{"compound": "Nb5Se2", "space_group": "I4/mmm", "system": "sheet, 1 layer", "method": "LDA", "work function [eV]": 4.32}
{"compound": "SrAuCuSi2", "space_group": "I-4m2", "system": "(100) surface, 6.4 Å film", "method": "PBEsol", "work function [eV]": 3.92}
{"compound": "LiCo₆Ge₆", "space_group": "P6/mmm, No. 191", "system": "(101̄1) face, 7.5-Å-thick slab", "method": "SOGGA", "work function [eV]": 4.88}
{"compound": "SrRuSi₃", "space_group": "I4mm, No. 107", "system": "(100) face, 6.3-Å-thick slab", "method": "r²SCAN", "work function [eV]": 3.67}
{"compound": "LaRh₄In₆", "space_group": "I4̄2m, No. 121", "system": "(100) face, 10.3-Å-thick slab", "method": "PBEsol", "work function [eV]": 4.15}
{"compound": "Ca₂Ir₂In", "system": "(100) film, ≈10-Å-thick layer, indices in the ordered crystal's lattice basis", "method": "r²SCAN", "work function [eV]": 2.91}
{"compound": "InBi₂Te₄", "space_group": "R3̄m, No. 166", "system": "sheet, 2-layer-thick film", "method": "r²SCAN+D3(BJ)", "work function [eV]": 4.72}
{"compound": "Pt₅Cu₂Ga", "space_group": "Pbam, No. 55", "system": "(100) face, 13.4-Å-thick slab", "method": "r²SCAN+SOC", "work function [eV]": 4.90}